Computed values

optB88-vdW//rev-vdW-DF2 run on scission of H2O* into OH* and H* on the (011) face of IrSi terminated by Si (axes b < a < c) (remark: not checked against measurements) finished: ΔE_rxn (species adsorbed separately) = -0.91 eV
r2SCAN+rVV10//rev-vdW-DF2 run on *SiBrCH3 → *CH3 + *SiBr on the Si-terminated (111) facet of C54-TiSi2 (remark: not checked against measurements) finished: ΔE_rxn (species adsorbed separately) = 0.45 eV
r2SCAN+rVV10//rev-vdW-DF2 run on the reaction Co(iPr-amd)* → Co(CH3CH(CH2)NC(CH3)NCH(CH3)CH3)* + H* on Al/Co-terminated CoAl(110), iPr-amd: N,N'-diisopropylacetamidinate (remark: this method puts whole depositions too far uphill; the energy of spin polarization is rev-vdW-DF2's; the program warned about an electronic state; the slab's lower magnetic state isn't used) finished: ΔE_rxn (species adsorbed separately) = -0.32 eV
r2SCAN+rVV10//rev-vdW-DF2 run on the reaction CH3CCHCC* → CH3CCH* + C2* on Mo(321) (remark: not checked against measurements) finished: ΔE_rxn (species adsorbed separately) = -0.77 eV
optB88-vdW//rev-vdW-DF2 run on reaction Al(acac)(CH3)* → Al(CH3)* + acac* on Cu(111), acac: acetylacetonate (remark: this method puts whole depositions too far uphill) finished: ΔE_rxn (species adsorbed separately) = 2.04 eV
optB88-vdW//rev-vdW-DF2 run on the reaction CH2* + O* → CH* + OH* on W(110) (remark: not checked against measurements) finished: ΔE_rxn (species adsorbed separately) = 0.41 eV
rev-vdW-DF2 run on AlH(CH3)Cl(a) → AlHCl(a) + CH3(a) at the Al-terminated Al3Ta(110) surface (remark: this method puts whole depositions too far uphill) finished: ΔE_rxn (species adsorbed separately) = 0.71 eV
optB88-vdW//rev-vdW-DF2 run on the reaction CCN* → CN* + C* on Al/Rh-terminated RhAl(110) (remark: not checked against measurements) finished: ΔE_rxn (species adsorbed separately) = 0.36 eV
r2SCAN+rVV10 run on amorphous SiO2, reaction Si-O + H2S → Si-SH + H-O of one molecule with one Si-O bond, at one 1.64 Å bond picked for a low product, with the attacked Si bonded to 4 O, and the leaving O to 2 Si at an angle of 128° to the bond (remark: this method missed its lab check on reaction energies; a learned potential made the glass) finished: ΔEr with respect to the isolated gas molecule and the empty glass host (exothermic if < 0) = -0.04 eV
PBE0-D3(BJ) on r2SCAN+rVV10 geometries run on amorphous phase of Al2O3, reaction Al-O + HCl → Al-Cl + H-O of one molecule with one Al-O bond, bond selected as typical, Al–O distance 1.79 Å, first shell of 4 O for the attacked Al and 3 Al for the leaving O, Al–O–Al angles involving the bond 125°, 134° (remark: the same calculation in r2SCAN+rVV10 missed its lab check on reaction energies; a learned potential made the glass; other bonds change too; the search is unsure in glasses with a metal; the molecule falls apart with no barrier) finished: ΔEr with respect to the isolated gas molecule and the empty glass host (exothermic if < 0) = 1.89 eV
rev-vdW-DF2 run on reaction Al(acac)Cl* → AlCl* + acac* on Al-terminated RuAl(100), acac: acetylacetonate (remark: this method puts whole depositions too far uphill) finished: ΔE_rxn (species adsorbed separately) = 1.66 eV
optB88-vdW//r2SCAN+rVV10 run on amorphous Si3N4 with surface densities of 4.3 NH2 and 4.3 NH per nm², reaction APTES → C9H22NO3Si* + H* (by N-H scission, opening one of the surface's Si-N bonds; APTES = (3-aminopropyl)triethoxysilane), cell footprint 1.16 nm² (remark: not checked against measurements; its edge-sharing tetrahedra may be unusually reactive; one patch of a glass that a learned potential made; the slab has a lower form) finished: energy change from isolated reactants to adsorbed products, surface annealed = -1.39 eV
optB88-vdW//rev-vdW-DF2 run on Mo(NH3)(CO)4* dissociation to Mo(NH3)(CO)3* + CO* on β-Mo2N(001) (Mo/N termination) (remark: this method puts whole depositions too far uphill) finished: ΔE_rxn (species adsorbed separately) = -0.20 eV
HSE06-D3(BJ)//r2SCAN+rVV10 run on H-covered Si0.5Ge0.5(100)-(2×1) in which both atoms of every dimer carry one H each, reaction Ge-H* + PH3 → Ge-PH2* + H2, cell footprint 1.22 nm² (remark: not checked against measurements; one random arrangement of the alloy) finished: ΔE_rxn (separated reactants → adsorbed products) = -0.44 eV, reaction energy from the separated reactants to the separated products = -0.39 eV, product desorption energy = 0.06 eV
rev-vdW-DF2//r2SCAN+rVV10 run on Ru (0001), bare, reaction [C4H9S]* + MoO2Cl2 → Cl* + [C4H9S]MoO2Cl* at a full inhibitor layer of butanethiol (bound by BuSH → C4H9S* + ½ H2; 5.7 per nm²), cell footprint 1.57 nm² (remark: not checked against measurements; the separated products may be too high) finished: reaction energy from the separated reactants to the separated products = 1.35 eV
rev-vdW-DF2 run on Al(CH3)F2* dissociation to Al(CH3)F* + F* at the (111) surface of rhodium (remark: this method puts whole depositions too far uphill) finished: ΔE_rxn (species adsorbed separately) = 0.78 eV
RPBE//rev-vdW-DF2 run on the reaction CH2CHCHCH2O* → CH2CHCHCH2* + O* on Ir(211) (remark: not checked against measurements) finished: ΔE_rxn (species adsorbed separately) = -0.79 eV
rev-vdW-DF2 run on decomposition of adsorbed CH3C(CH)N to adsorbed CH3CN and adsorbed CH on the Ni(111) surface (remark: not checked against measurements) finished: ΔE_rxn (species adsorbed separately) = -0.11 eV
HSE06-D3(BJ)//r2SCAN+rVV10 run on amorphous MoO3 with 4.1 OH per nm² (a model of molybdenum's native oxide), reaction OH* + aniline → NHPh* + H2O, 1.46 nm² cell (remark: not checked against measurements; one patch of a glass that a learned potential made) finished: reaction energy from the separated reactants to the separated products = -0.25 eV
HSE06-D3(BJ)//r2SCAN+rVV10 run on otherwise saturated Cl/Si(001)-(2×1) surface, reaction Al(CH3)3(g) → Al(CH3)2* + CH3* (dissociative adsorption) at the two atoms of one dimer (bare Si and bare Si), calculated in a cell of 2.36 square nanometers (remark: not checked against measurements) finished: energy change on forming the product from the separated reactants = -3.04 eV
optB88-vdW//r2SCAN+rVV10 run on amorphous WO3, OH coverage 4.1 nm⁻² (native WOx model), reaction O-H* + Hf(NMe2)4 → O-Hf(NMe2)3* + HNMe2 (with further changes of bonds; Hf(NMe2)4 = tetrakis(dimethylamido)hafnium), cell footprint 1.46 nm² (remark: not checked against measurements; includes a surface proton's move; one patch of a glass that a learned potential made; other bonds change too) finished: reaction energy from the separated reactants to the separated products = -3.47 eV
r2SCAN+rVV10//rev-vdW-DF2 run on CH2C(O)O* dissociation to CH2CO* + O* at the (111) surface of platinum (remark: not checked against measurements) finished: ΔE_rxn (species adsorbed separately) = 0.09 eV
optB88-vdW//rev-vdW-DF2 run on reaction TaCp(CO)* → Ta(Cp)* + CO* on Si-terminated TaSi2(10-12) (remark: this method puts whole depositions too far uphill; the surface itself rearranges) finished: ΔE_rxn (species adsorbed separately) = 0.01 eV
optB88-vdW//rev-vdW-DF2 run on splitting of adsorbed CH2CHCH into adsorbed CHCHCH and one hydrogen adatom on the silicon-terminated (10-11) plane of hexagonal MoSi2 (remark: not checked against measurements) finished: ΔE_rxn (species adsorbed separately) = -0.50 eV